Simulation summary

| Compound | Symmetry | Case | Method | Result | measured |
|---|---|---|---|---|---|
| C | Fd-3m | - | WC | energy at which optical absorption first reaches 10 per micrometre 5.676 eV; R(589 nm) 17.61 %; n at 589 nm 2.446; k (589 nm) 0.000; n at 193 nm 3.005; k (193 nm) 0.328 | refractive index = 2.42 (diamond, average index) |
| rhombohedral Rh4P4SeS3 | No. 146 | - | BEEF-vdW | energy at which optical absorption first reaches 10 per micrometre 1.669 eV; R(589 nm) 53.28 %; n at 589 nm 5.398; k (589 nm) 2.298; n at 193 nm 1.377; k (193 nm) 2.002 | - |
| tetragonal SnC6Si | No. 82 | - | GGA-PBEsol | energy at which optical absorption first reaches 10 per micrometre 3.450 eV; R(589 nm) 28.00 %; n at 589 nm 3.247; k (589 nm) 0.050; n at 193 nm 3.203; k (193 nm) 2.090 | - |
| triclinic KNa3H4S4 | No. 1 | - | GW (G0W0 from HSE06) | energy at which optical absorption first reaches 10 per micrometre 6.794 eV; R(589 nm) 4.853 %; n at 589 nm 1.565; k (589 nm) 0.000; n at 193 nm 1.854; k (193 nm) 0.135 | - |
| rhombohedral CsKOs2F12 | No. 166 | - | r²SCAN | energy at which optical absorption first reaches 10 per micrometre 4.673 eV; R(589 nm) 6.422 %; n at 589 nm 1.679; k (589 nm) 0.000; k (193 nm) 0.071 | - |
| rhombohedral CaSnGeP2 | No. 160 | - | BEEF-vdW | energy at which optical absorption first reaches 10 per micrometre 1.044 eV; R(589 nm) 43.38 %; k (589 nm) 1.363; n at 193 nm 0.621; k (193 nm) 2.018 | - |
| ZrMo2O8 | C2/m | - | rSCAN | energy at which optical absorption first reaches 10 per micrometre 3.635 eV; R(589 nm) 14.62 %; n at 589 nm 2.238; k (589 nm) 0.000; n at 193 nm 2.178; k (193 nm) 0.928 | - |
| Sr2BiNbO6 | R3 | neutral O interstitial, 30-atom cell | GGA-PBEsol | energy at which optical absorption first reaches 10 per micrometre 3.068 eV; R(589 nm) 19.80 %; n at 589 nm 2.587; k (589 nm) 0.188; n at 193 nm 1.993; k (193 nm) 1.289 | - |
| monoclinic CaH4O2BrCl | No. 8 | - | GGA-PBEsol | energy at which optical absorption first reaches 10 per micrometre 5.610 eV; R(589 nm) 6.195 %; n at 589 nm 1.663; k (589 nm) 0.000; n at 193 nm 2.171; k (193 nm) 0.395 | - |
| CdAl4AsP3S | Pm | - | r2SCAN0 | energy at which optical absorption first reaches 10 per micrometre 4.720 eV; R(589 nm) 19.56 %; n at 589 nm 2.586; k (589 nm) 0.000; n at 193 nm 3.446; k (193 nm) 2.835 | - |
| Si8P7N | Cm | - | r2SCAN0 | energy at which optical absorption first reaches 10 per micrometre 2.844 eV; R(589 nm) 29.74 %; n at 589 nm 3.397; k (589 nm) 0.074; n at 193 nm 2.900; k (193 nm) 2.532 | - |
| Sn4Se3S | Cm | - | mBEEF | energy at which optical absorption first reaches 10 per micrometre 1.198 eV; R(589 nm) 54.95 %; n at 589 nm 4.754; k (589 nm) 3.017; n at 193 nm 0.964; k (193 nm) 1.932 | - |